At the DFT (LDA) level, a superlattice of alternating (111) layers of perovskite SrTiO$_3$ and SrHfO$_3$ (alternating slabs of 3 and 1 cation planes, no applied stress, P$\bar{1}$, pseudocubic basis (a ≤ b ≤ c)) (remark: the same calculation in r2SCAN+rVV10 missed its lab check; omits the quantum motion that keeps real SrTiO3 non-polar) shows a soft-mode frequency along the a axis of 116 cm^-1, a soft-mode frequency along the b axis of 76 cm^-1, a polar soft-mode frequency ω$_{SM}$ along c of 94 cm^-1, a Δε$_{soft}$/ε$_{ion}$ along a of 0.61, a relative weight of the soft mode in the phonon part of the permittivity (E ∥ b) of 0.13 and a fraction of the c-axis ionic permittivity due to the soft mode of 0.17.
At the r2SCAN+rVV10 level, perovskite-type SrHfO$_3$ with 2 Ta on the Hf sublattice and 1 vacancy on the Sr sublattice per 8 formula units (most stable configuration found, fully relaxed, P1 symmetry, pseudocubic a ≤ b ≤ c) (remark: this method missed its lab check; the cell is polar, so this may be a frozen ferroelectric's response) shows a soft-mode frequency along the a axis of 195 cm^-1, a soft-mode frequency along the b axis of 217 cm^-1, a polar soft-mode frequency ω$_{SM}$ along c of 207 cm^-1, a Δε$_{soft}$/ε$_{ion}$ along a of 0.20, a relative weight of the soft mode in the phonon part of the permittivity (E ∥ b) of 0.14 and a fraction of the c-axis ionic permittivity due to the soft mode of 0.13.
According to DFT-PBEsol, Ruddlesden-Popper Sr3Ti2O7 with 1 Al for Ti and 1 Nb for Ti in 2 formula units (lowest arrangement found, stress-free, space group Amm2, the ideal Ruddlesden-Popper cell's axes a ≤ b) (remark: the same calculation in r2SCAN+rVV10 missed its lab check) has a soft-mode frequency along the a axis of 131 cm^-1, a soft-mode frequency along the b axis of 131 cm^-1, a polar soft-mode frequency ω$_{SM}$ along c of 189 cm^-1, a Δε$_{soft}$/ε$_{ion}$ along a of 0.17, a relative weight of the soft mode in the phonon part of the permittivity (E ∥ b) of 0.17 and a fraction of the c-axis ionic permittivity due to the soft mode of 0.31.
At the DFT (LDA) level, anatase-phase TiO$_2$ with 1 Mg substituted for Ti and 1 O atom removed in a cell of 12 formula units (energetically preferred among sampled configurations, mechanically free, P1 structure, axes a ≤ b of the anatase parent cell) (remark: the same calculation in r2SCAN+rVV10 missed its lab check) shows a soft-mode frequency along the a axis of 281 cm^-1, a soft-mode frequency along the b axis of 255 cm^-1, a polar soft-mode frequency ω$_{SM}$ along c of 345 cm^-1, a Δε$_{soft}$/ε$_{ion}$ along a of 0.20, a relative weight of the soft mode in the phonon part of the permittivity (E ∥ b) of 0.23 and a fraction of the c-axis ionic permittivity due to the soft mode of 0.15.
According to DFT-PBEsol, Ruddlesden-Popper Sr3Ti2O7 ((001) film at +3% biaxial strain, space group Cmc21, the ideal Ruddlesden-Popper cell's axes a ≤ b) (remark: the same calculation in r2SCAN+rVV10 missed its lab check; the cell is polar, so this may be a frozen ferroelectric's response; r2SCAN+rVV10 missed a lab check of how strain shifts anatase's soft mode) has a soft-mode frequency along the a axis of 137 cm^-1, a soft-mode frequency along the b axis of 137 cm^-1, a polar soft-mode frequency ω$_{SM}$ along c of 190 cm^-1, a Δε$_{soft}$/ε$_{ion}$ along a of 0.29, a relative weight of the soft mode in the phonon part of the permittivity (E ∥ b) of 0.29 and a fraction of the c-axis ionic permittivity due to the soft mode of 0.27.
At the r2SCAN+rVV10 level, Be-doped rock-salt MgO (1 Be replacing Mg in 16 formula units) ((001)-oriented film under +2% biaxial strain, monoclinic Cm phase, pseudocubic axes with a ≤ b) (remark: this method missed its lab check; r2SCAN+rVV10 missed a lab check of how strain shifts anatase's soft mode) shows a soft-mode frequency along the a axis of 339 cm^-1, a soft-mode frequency along the b axis of 339 cm^-1, a polar soft-mode frequency ω$_{SM}$ along c of 419 cm^-1, a Δε$_{soft}$/ε$_{ion}$ along a of 0.17, a relative weight of the soft mode in the phonon part of the permittivity (E ∥ b) of 0.17 and a fraction of the c-axis ionic permittivity due to the soft mode of 0.11.
At the DFT (LDA) level, rutile TiO2 with 2 Y for Ti and 1 O vacancy in 8 formula units (lowest arrangement found, (110) film at -2% biaxial strain, space group P1, the ideal rutile cell's axes a ≤ b) (remark: the same calculation in r2SCAN+rVV10 missed its lab check; for one orientation of the dopants; the cell is polar, so this may be a frozen ferroelectric's response; r2SCAN+rVV10 missed a lab check of how strain shifts anatase's soft mode; undoped rutile TiO2 comes out much too soft) shows a soft-mode frequency along the a axis of 31 cm^-1, a soft-mode frequency along the b axis of 263 cm^-1, a polar soft-mode frequency ω$_{SM}$ along c of 61 cm^-1, a Δε$_{soft}$/ε$_{ion}$ along a of 0.26, a relative weight of the soft mode in the phonon part of the permittivity (E ∥ b) of 0.12 and a fraction of the c-axis ionic permittivity due to the soft mode of 0.11.
At the r2SCAN+rVV10 level, perovskite SrTiO3 with 4 Ba for Sr in 8 formula units (one quasi-random cell, (001) film at -2% biaxial strain, space group P42mc, pseudocubic axes a ≤ b) (remark: this method missed its lab check; for one orientation of the dopants; the cell is polar, so this may be a frozen ferroelectric's response; r2SCAN+rVV10 missed a lab check of how strain shifts anatase's soft mode; omits the quantum motion that keeps real SrTiO3 non-polar) shows a soft-mode frequency along the a axis of 153 cm^-1, a soft-mode frequency along the b axis of 153 cm^-1, a polar soft-mode frequency ω$_{SM}$ along c of 166 cm^-1, a Δε$_{soft}$/ε$_{ion}$ along a of 0.58, a relative weight of the soft mode in the phonon part of the permittivity (E ∥ b) of 0.58 and a fraction of the c-axis ionic permittivity due to the soft mode of 0.23.